Calculations on Sr2LaInSe5 (Cmc21) with r2SCAN+rVV10 yield an elastic stiffness constant C11 of 93.0 GPa, an elastic stiffness constant C12 of 26.0 GPa, an elastic stiffness constant C13 of 33.1 GPa, an elastic stiffness constant C22 of 43.9 GPa, an elastic stiffness constant C23 of 32.6 GPa and an elastic stiffness constant C33 of 63.1 GPa.

With r2SCAN, we obtain for TiRhAs (F-43m) an elastic stiffness constant C11 of 229 GPa, an elastic stiffness constant C12 of 142 GPa and an elastic stiffness constant C44 of 76.9 GPa.

Calculations on NiTaO4 (P2/c) with r2SCAN+U yield an elastic stiffness constant C11 of 279 GPa, an elastic stiffness constant C12 of 156 GPa, an elastic stiffness constant C13 of 143 GPa, an elastic stiffness constant C22 of 322 GPa, an elastic stiffness constant C23 of 95.4 GPa and an elastic stiffness constant C33 of 313 GPa.

Calculations on Y6NiSn2 (P-62m) with r2SCAN yield an elastic stiffness constant C11 of 98.7 GPa, an elastic stiffness constant C12 of 35.3 GPa, an elastic stiffness constant C13 of 57.9 GPa, an elastic stiffness constant C33 of 64.6 GPa and an elastic stiffness constant C44 of 43.5 GPa.

With r2SCAN, we obtain for Pb2P2O7 (P-1) an elastic stiffness constant C44 of 19.1 GPa, an elastic stiffness constant C55 of 13.6 GPa, an elastic stiffness constant C66 of 16.3 GPa, an elastic stiffness constant C14 of 3.7 GPa, an elastic stiffness constant C15 of 4.3 GPa and an elastic stiffness constant C16 of 1.5 GPa.

Calculations on Ba2Ru2As2N (C2/m) with r2SCAN yield an elastic stiffness constant C44 of 45.7 GPa, an elastic stiffness constant C55 of 33.7 GPa, an elastic stiffness constant C66 of 41.5 GPa, an elastic stiffness constant C15 of -1.1 GPa, an elastic stiffness constant C25 of 12.9 GPa and an elastic stiffness constant C35 of -6.4 GPa.

Calculations on MoCo2Ir (Amm2) with r2SCAN yield an elastic stiffness constant C44 of 138 GPa, an elastic stiffness constant C55 of 117 GPa and an elastic stiffness constant C66 of 122 GPa.

Calculations on Mn2FeF6 (P42/mnm) with r2SCAN+U yield an elastic stiffness constant C11 of 113 GPa, an elastic stiffness constant C12 of 91.1 GPa, an elastic stiffness constant C13 of 82.1 GPa, an elastic stiffness constant C33 of 167 GPa, an elastic stiffness constant C44 of 30.1 GPa and an elastic stiffness constant C66 of 75.5 GPa.

Calculations on La2Pd4Pt2B (I4/mmm) with r2SCAN (remark: elastically unstable) yield an elastic stiffness constant C11 of 121 GPa, an elastic stiffness constant C12 of 180 GPa, an elastic stiffness constant C13 of 109 GPa, an elastic stiffness constant C33 of 180 GPa, an elastic stiffness constant C44 of -1.2 GPa and an elastic stiffness constant C66 of 23.1 GPa.

With r2SCAN+rVV10, we obtain for GeTeSe (Immm) an elastic stiffness constant C44 of 14.8 GPa, an elastic stiffness constant C55 of 0.7 GPa and an elastic stiffness constant C66 of -0.4 GPa.

With r2SCAN, we obtain for Y2RuGa2 (C2/m) an elastic stiffness constant C46 of -4.0 GPa.

Calculations on AgSiF6 (P-1) with r2SCAN yield an elastic stiffness constant C44 of 31.2 GPa, an elastic stiffness constant C55 of 31.7 GPa, an elastic stiffness constant C66 of 20.6 GPa, an elastic stiffness constant C14 of -14.7 GPa, an elastic stiffness constant C15 of 8.9 GPa and an elastic stiffness constant C16 of 1.6 GPa.

Calculations on Au2Si (Fm-3m) with r2SCAN yield an elastic stiffness constant C11 of 175 GPa, an elastic stiffness constant C12 of 111 GPa and an elastic stiffness constant C44 of 31.8 GPa.

Calculations on LaPd6Au (P4/mmm) with r2SCAN yield an elastic stiffness constant C11 of 224 GPa, an elastic stiffness constant C12 of 82.0 GPa, an elastic stiffness constant C13 of 120 GPa, an elastic stiffness constant C33 of 169 GPa, an elastic stiffness constant C44 of 48.9 GPa and an elastic stiffness constant C66 of 13.5 GPa.

Calculations on HfNbSi (P4/nmm) with r2SCAN yield an elastic stiffness constant C11 of 203 GPa, an elastic stiffness constant C12 of 200 GPa, an elastic stiffness constant C13 of 82.5 GPa, an elastic stiffness constant C33 of 358 GPa, an elastic stiffness constant C44 of 98.5 GPa and an elastic stiffness constant C66 of 155 GPa.

With r2SCAN, we obtain for Ba3CoON2 (P4/mmm) an elastic stiffness constant C11 of 97.1 GPa, an elastic stiffness constant C12 of 42.0 GPa, an elastic stiffness constant C13 of 45.8 GPa, an elastic stiffness constant C33 of 142 GPa, an elastic stiffness constant C44 of 25.6 GPa and an elastic stiffness constant C66 of 39.2 GPa.

Calculations on V2Mo (C2/m) with r2SCAN yield an elastic stiffness constant C44 of 36.4 GPa, an elastic stiffness constant C55 of 66.0 GPa, an elastic stiffness constant C66 of 32.5 GPa, an elastic stiffness constant C15 of 28.4 GPa, an elastic stiffness constant C25 of 2.3 GPa and an elastic stiffness constant C35 of -21.8 GPa.

Calculations on cubic vacancy-ordered double perovskite Rb2SnI6 with r2SCAN+rVV10 yield an elastic stiffness constant C11 of 19.9 GPa, an elastic stiffness constant C12 of 11.9 GPa and an elastic stiffness constant C44 of 10.1 GPa.

With r2SCAN, we obtain for RuSbTe (P21) an elastic stiffness constant C44 of 76.1 GPa, an elastic stiffness constant C55 of 66.9 GPa, an elastic stiffness constant C66 of 91.8 GPa, an elastic stiffness constant C15 of 7.7 GPa, an elastic stiffness constant C25 of -13.8 GPa and an elastic stiffness constant C35 of -20.2 GPa.

With r2SCAN, we obtain for Ag5Al7 (Amm2) an elastic stiffness constant C44 of 56.0 GPa, an elastic stiffness constant C55 of 18.6 GPa and an elastic stiffness constant C66 of 43.2 GPa.

With r2SCAN+U, we obtain for K3TiF6 (P-1) an elastic stiffness constant C11 of 47.1 GPa, an elastic stiffness constant C12 of 30.2 GPa, an elastic stiffness constant C13 of 35.4 GPa, an elastic stiffness constant C22 of 49.3 GPa, an elastic stiffness constant C23 of 36.9 GPa and an elastic stiffness constant C33 of 55.5 GPa.

Calculations on Y3CuSi3 (C2/m) with r2SCAN yield an elastic stiffness constant C11 of 184 GPa, an elastic stiffness constant C12 of 60.1 GPa, an elastic stiffness constant C13 of 36.1 GPa, an elastic stiffness constant C22 of 175 GPa, an elastic stiffness constant C23 of 59.2 GPa and an elastic stiffness constant C33 of 196 GPa.

Calculations on 9R-BaRuO3 (R-3m) with r2SCAN yield an elastic stiffness constant C11 of 194 GPa, an elastic stiffness constant C12 of 72.4 GPa, an elastic stiffness constant C13 of 65.9 GPa, an elastic stiffness constant C33 of 238 GPa, an elastic stiffness constant C44 of 35.0 GPa and an elastic stiffness constant C14 of 0.6 GPa.

Calculations on Th(SO4)(OH)2 (Pnma) with r2SCAN yield an elastic stiffness constant C44 of 41.7 GPa, an elastic stiffness constant C55 of 36.0 GPa and an elastic stiffness constant C66 of 21.1 GPa.

With r2SCAN, we obtain for Ni2CoAl (I4/mmm) an elastic stiffness constant C11 of 241 GPa, an elastic stiffness constant C12 of 165 GPa, an elastic stiffness constant C13 of 163 GPa, an elastic stiffness constant C33 of 259 GPa, an elastic stiffness constant C44 of 123 GPa and an elastic stiffness constant C66 of 146 GPa.

With r2SCAN, we obtain for Y2AlGe3 (Pnma) an elastic stiffness constant C11 of 115 GPa, an elastic stiffness constant C12 of 63.5 GPa, an elastic stiffness constant C13 of 47.6 GPa, an elastic stiffness constant C22 of 134 GPa, an elastic stiffness constant C23 of 45.0 GPa and an elastic stiffness constant C33 of 143 GPa.

With r2SCAN, we obtain for La4Ag3O4S4 (I-42m) an elastic stiffness constant C11 of 146 GPa, an elastic stiffness constant C12 of 50.7 GPa, an elastic stiffness constant C13 of 50.0 GPa, an elastic stiffness constant C33 of 84.9 GPa, an elastic stiffness constant C44 of 34.8 GPa and an elastic stiffness constant C66 of 44.8 GPa.

Calculations on LaCoZr2N4 (Cmcm) with r2SCAN yield an elastic stiffness constant C11 of 376 GPa, an elastic stiffness constant C12 of 118 GPa, an elastic stiffness constant C13 of 98.7 GPa, an elastic stiffness constant C22 of 396 GPa, an elastic stiffness constant C23 of 129 GPa and an elastic stiffness constant C33 of 351 GPa.

Calculations on SrCd2As2 (P-3m1) with r2SCAN+rVV10 yield an elastic stiffness constant C11 of 109 GPa, an elastic stiffness constant C12 of 35.6 GPa, an elastic stiffness constant C13 of 30.3 GPa, an elastic stiffness constant C33 of 89.7 GPa, an elastic stiffness constant C44 of 28.7 GPa and an elastic stiffness constant C14 of 3.4 GPa.

With r2SCAN, we obtain for MgZr5N6 (C2/m) an elastic stiffness constant C46 of 22.2 GPa.

With r2SCAN, we obtain for CdSeO4 (Pmn21) an elastic stiffness constant C44 of 37.2 GPa, an elastic stiffness constant C55 of 20.7 GPa and an elastic stiffness constant C66 of 19.7 GPa.

Calculations on LaCu2O4 (C2/c) with r2SCAN yield an elastic stiffness constant C44 of 53.9 GPa, an elastic stiffness constant C55 of 53.7 GPa, an elastic stiffness constant C66 of 51.4 GPa, an elastic stiffness constant C15 of -26.3 GPa, an elastic stiffness constant C25 of -4.4 GPa and an elastic stiffness constant C35 of 18.9 GPa.